Simulation summary

crystal  space group  theory  average κL at 300 K [W m⁻¹ K⁻¹]  phonon thermal conductivity κph in the plane normal to c at 300 K [W m⁻¹ K⁻¹]  κL along the c axis at 300 K [W m⁻¹ K⁻¹]  isotropic average of the lattice thermal conductivity tensor at 300 K in the absence of isotopic disorder [W m⁻¹ K⁻¹]
MgSe (magnesium selenide)  P42/mnm  PET-MAD-S 1.6+D3(BJ) (machine-learned potential)  8.472  7.704  10.01  8.809